First-principles data

## CaRhFeP2 in F222
r2SCAN results
volume per atom: 14.9 Å^3/atom

## MnO8Pt3 in R-3m
optB88-vdW results
remark: not the ground state; doubtful: it includes the strain energy of another functional's geometry
formation energy per atom: -0.99 eV atom⁻¹

## B2Rh5Sc2Zn in P4/mbm, Ga_B, site fraction 1/8
r²SCAN+SOC results
density of states within about 0.4 eV of the Fermi energy: 0.359 states/eV per atom

## AlCoSi in F-43m, Ga_Co, site fraction 1/8
LDA results
substitution energy E_sub: 1.19 eV

## C2TiV2 in Immm, (010) face, 6.0 Å thin film
HSE06 results
work function: 3.83 eV

## theta-aluminum oxide in C2/m, neutral V_Al (4-fold site), supercell size: 30 atoms
PBEsol results
total magnetic moment per cell: 3 Bohr magnetons
largest local magnetic moment (spin contribution): 0.609 Bohr magnetons

## Al2Co5Ni in Amm2
N12 results
calculated electronic band gap: 0.00 eV

## BiSc7Se2Te2 in P1, pair in the close arrangement
optB86b-vdW results
density of states within about 0.4 eV of the Fermi energy: 0.907 states/eV per atom

## BiInSn in P3m1, (11-20) face, 6.8 Å thin film
HSE12s results
calculated electronic band gap: 0.00 eV

## Al5N6Sc in P3m1, In_Al (site 1 of 5), site fraction 1/20
HSE06 results
substitution energy E_sub: 3.51 eV

## MgPdZnZr in F-43m, (110) face, 4.6 Å thin film
r²SCAN+SOC results
density of states within about 0.2 eV of the Fermi energy: 0.603 states/eV per atom

## chalcopyrite silver aluminium sulfide, Cd_Ag, site fraction 1/8
r2SCAN results
cell length a: 5.781 Å
lattice constant c: 10.34 Å
average distance from the dopant site to its 4 nearest neighbors: 2.666 Å
change in average atomic volume: 1.670 %

## SrYCuSe3 in P21/m, (001) surface, 8.7 Å film
r2SCAN results
CBM depth below vacuum: 3.17 eV

## Cu2LiS3SeTa in Cm
HSE06 results
formation energy per atom: -0.91 eV atom⁻¹

## CaO6PdSe in P312, neutral V_O, supercell size: 27 atoms
PBEsol results
calculated largest eigenvalue gap in the neighborhood of the Fermi level: 0.734 eV
calculated HOMO-LUMO gap: 0.734 eV

## LiNaSe2Zn in C2/m, (110) face, 7.6 Å thin film
optB88-vdW results
calculated smallest direct gap: 2.197 eV

## CaAuAgIn in F-43m, neutral Ca vacancy, 32-atom cell
r²SCAN+SOC results
density of states within about 0.4 eV of the Fermi energy: 0.384 states/eV per atom

## Cd2Zn4STe4Se in Cm
PBEsol results
volume per atom: 27.4 Å^3/atom

## Al7AsP6 in Imm2
HSE06 results
calculated largest eigenvalue gap in the neighborhood of the Fermi level: 2.120 eV
calculated HOMO-LUMO gap: 2.120 eV

## AlRu4Ta3 in R-3m, (11-20) face, 4.4 Å thin film
r2SCAN results
calculated electronic band gap: 0.00 eV

## ordered SrMg0.5Zn0.5Bi2 in I-4m2
SevenNet-0 (machine-learned potential) results
C44: 7.52 GPa
polycrystalline Poisson's ratio ν (Hill average): 0.328
longitudinal wave speed c_L in a polycrystal: 2.315 km s⁻¹
S-wave velocity of the polycrystalline material: 1.171 km s⁻¹
Debye characteristic temperature from elastic data: 123.5 K

## Cu2O4Zn in R3m, neutral V_Cu (6-fold site), 28-atom supercell, elemental reference states
r²SCAN+rVV10 results
E_f: 4.51 eV

## CoLa8Rh5 in I-4, Ag_Rh (site 1 of 2), site fraction 1/10
optB88-vdW results
remark: doubtful: it includes the strain energy of another functional's geometry
substitution energy E_sub: 0.93 eV

## Pd11PtAl4 in Amm2
r2SCAN results
remark: doubtful: it includes the strain energy of another functional's geometry
Pt3Al–Pd3Al mixing energy (P4/mbm endmembers as reference): -4.270 meV per atom

## AsBi3Te3 in P21/m, (010) face, 8.6 Å thin film
HSE06 results
calculated electronic band gap: 0.37 eV

## LaMg2Si2 in P4/mmm, neutral V_Si, supercell size: 40 atoms
PBEsol results
density of states within about 0.4 eV of the Fermi energy: 0.342 states/eV per atom

## ordered In0.8Ga0.2Te in Immm
MS1 results
remark: doubtful
density of states within about 0.2 eV of the Fermi energy: 0.445 states/eV per atom

## RuO2 in C2/m, (100) surface, 13.8 Å film
PBEsol results
work function: 5.65 eV
experiment: RuO2 (P42/mnm): work function = 5 eV

## ordered In0.5Ga0.5S0.5Se0.5, sheet
HSE06 results
remark: doubtful
ionisation energy: 6.57 eV

## C3Nb2Ta2 in R-3m, (10-11) face, 10.7 Å thin film
HSE06 results
remark: doubtful: it includes the strain energy of another functional's geometry
specific surface energy: 3.21 J m-2

## CuInSnS4 in Imma, As substituting for S (next to 1 Cu, 2 In and 1 Sn), 1 in 16
r2SCAN results
cell length a: 7.411 Å
unit-cell edge length b: 7.493 Å
lattice constant c: 10.59 Å
average distance from the dopant site to its 4 nearest neighbors: 2.583 Å
change in average atomic volume: 0.873 %

## O6ScTaZr in P42nm, neutral Sc_Zr, supercell size: 36 atoms
r2SCAN results
calculated largest eigenvalue gap in the neighborhood of the Fermi level: 3.919 eV
calculated HOMO-LUMO gap: 0.000 eV